First-principles data

Within HSE06 on r2SCAN geometries, the recoil ejection of Ga from the surface of clean GaN(10-10) (0.99 nm² slab at 0 K, Ga launched along the outward normal from 0.26 Å below the top atom, 3 bonds to substrate N) (remark: not checked against measurements) is found to have a frozen-atom removal energy (to take neutral Ga far away with every atom frozen) of 9.19 eV.
Co substituting for Ga (Co(Ga)) in β-gallia (6-coordinate Ga site, mean Ga–O bond length 2.00 Å, spin-only moments 2 μB (charge 0) and 3 μB (charge -1), charge 0 in a higher-lying local minimum) was studied in DD-r2SCAN + one-dimensional multiphonon theory with HSE06 coupling (remark: a lower electronic state was found; the host also self-traps holes; from an extrapolated curve; other routes probably dominate; such values missed their lab check badly, and real capture can be far faster), where its direct multiphonon capture cross-section at 300 K (hole capture at charge -1) equals 2.3e-18 cm².
the reaction SiH3SiH2SiH2* → SiH2SiH2* + SiH3* on Si-terminated HfSi(210) (axes b < c < a) was studied in RPBE//rev-vdW-DF2 (remark: not checked against measurements; an adsorbate has partly split), where its reaction energy (each species adsorbed separately) equals -0.27 eV.
Within DD-r2SCAN, interstitial Ni in alpha-Al2O3 (R-3c) (net spin 1 μB at charge +1 and 0 μB at charge 0) (remark: one vibration describes it poorly; the carrier changes its orbital on the way; such barriers missed their lab check, and real ones can be far lower) is found to have a Marcus capture barrier (electron capture at charge +1) of 0.00 eV.
the aqueous cleavage of the Si-C bond of Si(OH)2F-CH2SiH3 (a cluster model of SiC or SiCO) by water (helped by ethylenediamine) (explicit solvation by 3 further H2O, 1 mol dm⁻³ etchant, by an associative mechanism) was studied in LC-ωPBE-D3(BJ)/SMD//B3LYP-D4 (remark: this method missed its lab check), where its Gibbs energy of the reactant complex relative to the separated reactants (25 °C) equals -2.5 kJ/mol, its Gibbs energy of the first transition state relative to the separated reactants (Si-O forms and 2 H transfers, 25 °C) equals 34.2 kJ/mol, its Gibbs energy of the intermediate relative to the separated reactants (adduct, 25 °C) equals 27.2 kJ/mol, its Gibbs energy of the second transition state relative to the separated reactants (Si-C breaks and 2 H transfers, 25 °C) equals 122.7 kJ/mol and its Gibbs energy of the product complex relative to the separated reactants (25 °C) equals -82.7 kJ/mol.
Within HSE06-D3(BJ)//r2SCAN+rVV10, the etch step ClF3(g) → ClF (near the surface, with no covalent bond to it) + 2 F (each on 1 Ti), with the surface's O-O formed, and Ti-O parted (ClF3 breaking its Cl-F bond) on bare anatase TiO2(001) (1.28 nm² cell) (remark: not checked against measurements; other bonds change too; the surface is metastable, as it has a lower form) is found to have a reaction energy (from the separated reactants to the product) of -3.42 eV.
Pt/Pd(111) (single adatom, B step, triangular microfacet) was studied in DFT (PBEsol) (remark: the same calculation in r2SCAN+rVV10 missed its lab check on barriers; the adatom is metastable, as it's lower once it enters or rearranges the surface; the program warned about an electronic state), where its hopping barrier on the upper terrace equals 0.150 eV, its hopping barrier along the step's foot equals 0.712 eV, its barrier for descending the step by a hop, from its upper edge equals 0.844 eV, its Ehrlich-Schwoebel barrier by a hop (descent saddle less terrace saddle) equals 0.630 eV, its barrier for descending the step by exchange, from its upper edge equals 0.218 eV and its Ehrlich-Schwoebel barrier by exchange (descent saddle less terrace saddle) equals 0.004 eV.
CH2OH on the Al/Ru-terminated (110) surface of RuAl was studied in optB88-vdW//rev-vdW-DF2 (remark: the same calculation in rev-vdW-DF2 missed its lab check), where its formation energy (against CH4(g), H2O(g) and H2(g)) equals 0.95 eV.